With DFT (r2SCAN), we obtain for Pb3SnO6 [R-3] a calculated energy band gap of 1.1 eV. Calculations on CdLa3O [Pm-3m] (+2% uniaxial strain along [110]) with DFT (r2SCAN) yield a lowest optical-branch frequency at the BZ center (negative for an imaginary mode) of 62.47 cm⁻¹. Calculations on Pb3GeSe4 [R-3m] with PET-MAD-S 1.6 (machine-learned potential) yield a G_VRH of 25.48 GPa, a VRH Young's modulus of 65.36 GPa, a single-crystal elastic constant C11 of 82.40 GPa, a single-crystal elastic constant C12 of 27.30 GPa, a single-crystal elastic constant C13 of 39.86 GPa and a single-crystal elastic constant C33 of 72.29 GPa. Calculations on MoAlB4 [P6/mmm] with DFT (r2SCAN) yield a formation energy from the elements of -0.2 eV/atom. With DFT (PBEsol), we obtain for Sr2Mn2OSe2F2 [I4/mmm] (at 12 GPa) a lowest optical-branch frequency at the BZ center (negative for an imaginary mode) of 116.7 cm⁻¹. Calculations on SnGe2Sb2Te6 [R3m] with MS-PBEl yield a calculated energy band gap of 0.0 eV. With PBE0-1/3, we obtain for BaB2ZrS3O3 [P1] an average volume per atom of 18 Å³ per atom. Calculations on ZrTi2W [P4/mmm] with DFT (PBEsol) yield an a-axis lattice constant of 3.204 angstrom, a c of 6.808 angstrom, a calculated density of 8.807 g/cm3 and an average nearest-neighbor distance ⟨d_NN⟩ of 2.767 angstrom. Calculations on ordered Zr0.5Ti0.5S2 [P2/m] with rVV10 yield an average volume per atom of 21 Å³ per atom. With PBEsol+DMFT, we obtain for CrRu2Sn [R-3m] a largest persistent d-electron local moment in the paramagnet of 2.689 μ_B and an instantaneous d-shell moment (maximum over sites) of 3.074 μ_B. Calculations on BaCaBiF [P4/nmm] with DFT (PBEsol) yield an average volume per atom of 29 Å³ per atom. Calculations on Ba2HfMnO6 [Fm-3m] with hybrid DFT (HSE06) (remark: not the ground state) yield a largest atomic spin magnetic moment of 2.761 μ_B.